DFT results

formula & system & method & remark & quadrupole coupling C_Q of ¹⁷O [MHz] & field-gradient asymmetry η \\
\hline
a-InGaZnO (In:Ga:Zn = 4:2:3) & O atom (bonded to 3 In and 1 Zn; 3.37 Å from the defect) at an O vacancy holding one H (charge +1; as H on metal; the missing O was bonded to 1 In, 1 Ga and 2 Zn; nearest metals Ga at 1.7 Å, Zn at 2.1 Å, In at 2.5 Å, Zn at 2.8 Å and Zn at 3.5 Å) & r2SCAN meta-GGA & such values missed their lab check; a learned potential made the glass & 2.37 & 0.73 \\